First-principles data

Task: estimate the HSE result for a Si dangling bond (backed by three Si, a centre of the Pb family) with added NH2 near the interface of interface model 3 of SiO2 on Si(001) (Si side of interface 1, d = 0.9 Å) (remark: one site in one model; the site was built around H, so may be tight; a lower structure may be missing; not checked against measurements).
Answer: E_bind (>0 = bound) relative to free NH2•, charge 0 before and after 3.69 eV, binding energy (positive if bound) relative to a free NH2 radical (Fermi level at the VBM of Si) 3.69 eV, binding energy (positive if bound) relative to a free NH2 radical (Fermi level at mid-gap of Si) 3.69 eV and binding energy (positive if bound) relative to a free NH2 radical (Fermi level at the CBM of Si) 3.41 eV

Task: estimate the r²SCAN result for a Si dangling bond (backed by three C) with added NH2 near the interface of SiO2 on the polar faces of 4H-SiC (0.8 Å into the 4H-SiC from interface 1, the Si face, (0001), of 4H-SiC against SiO2) (remark: one site in one model; the site was built around H, so may be tight; a lower structure may be missing; the passivant also bonds to other atoms; not checked against measurements).
Answer: E_bind (>0 = bound) relative to free NH2•, charge 0 before and after 3.49 eV, binding energy (positive if bound) relative to a free NH2 radical (Fermi level at the VBM of 4H-SiC) 2.23 eV, binding energy (positive if bound) relative to a free NH2 radical (Fermi level at mid-gap of 4H-SiC) 3.49 eV and binding energy (positive if bound) relative to a free NH2 radical (Fermi level at the CBM of 4H-SiC) 3.49 eV

Task: estimate the r²SCAN result for a Si dangling bond (backed by two Si and one O) with added NH2 near the interface of HfO2 on Si(001) (distance from interface 1 0.5 Å, within Si, upper (001) face adjoining HfO2) (remark: one site in one model; the site was built around H, so may be tight; a lower structure may be missing; not checked against measurements).
Answer: E_bind (>0 = bound) relative to free NH2•, charge 0 before and after 4.05 eV, binding energy (positive if bound) relative to a free NH2 radical (Fermi level at the VBM of Si) 4.05 eV, binding energy (positive if bound) relative to a free NH2 radical (Fermi level at mid-gap of Si) 4.05 eV and binding energy (positive if bound) relative to a free NH2 radical (Fermi level at the CBM of Si) 4.05 eV